crystal & space group & system & method & remark & result \\
\hline
thenardite-type cadmium orthosilicate & - & (001) face, 5.9 Å thin film & DFT (PBEsol) & - & E$_{vac}$ − E$_{VBM}$ 6.81 eV \\
chalcopyrite silver aluminum sulfide & - & - & PBEsol+D3 & - & G$_H$ 18.39 GPa; modulus of elasticity (Hill average) 51.23 GPa; elastic stiffness constant C$_{11}$ 101.9 GPa; elastic stiffness constant C$_{12}$ 71.65 GPa; elastic stiffness constant C$_{13}$ 72.00 GPa; elastic stiffness constant C$_{33}$ 85.87 GPa \\
FeSi-type cobalt monosilicide & - & vanadium substitutional on Co, 1 in every 16 substituted & DFT (LDA) & doubtful: the moment doesn't fit the electron count, so bands are partly filled on this k-mesh & total spin moment m$_s$ of the cell 1.733 μ_B; largest atomic spin magnetic moment 0.656 μ_B \\
ScIrCoIn & F-43m & (110) surface, 4.4 Å film & hybrid DFT (HSE06) & - & spin polarization near E$_F$ -43.34 %; largest atomic spin magnetic moment 1.945 μ_B \\
CrPt$_6$Cu & Fm$\bar{3}$m & neutral missing Cu atom ($\mathrm{v_{Cu}}$), simulation box of 32 atoms & BEEF-vdW & doubtful & total spin moment m$_s$ of the cell 10.76 μ_B \\
Sc$_3$Co$_2$Zn & P4/mmm & - & MACE-MPA-0 (machine-learned potential) & - & ΔH$_f$ -0.37 eV/atom \\
Ca$_2$PdAu & Cmmm & - & SCAN & - & calculated band gap 0.00 eV \\
Sc$_2$IrAl & P4/mmm & - & DFT (PBEsol) & - & N(E) within ~0.4 eV of E$_F$ 0.484 states/eV per atom \\
MgYPt$_2$ & P4/mmm & (110) face, 4.9 Å thin film & BLYP & - & N(E) within ~0.2 eV of E$_F$ 0.391 states/eV per atom \\
Ba$_2$HfOS$_3$ & Immm & (010) face, 10.0 Å thin film & DFT (r2SCAN) & - & E$_{surf}$ 0.68 J/m2 \\
Ti$_3$MoAlCo & Amm2 & - & DFT (PBEsol) & - & average volume per atom 14.6 Å³ per atom \\
TaRhP & Pnma & Sb substitutional on P ($\mathrm{Sb_{P}}$), 1 in every 8 substituted & r2SCAN+SOC & doubtful: it includes the strain energy of another functional's geometry & energy of substitution 2.35 eV \\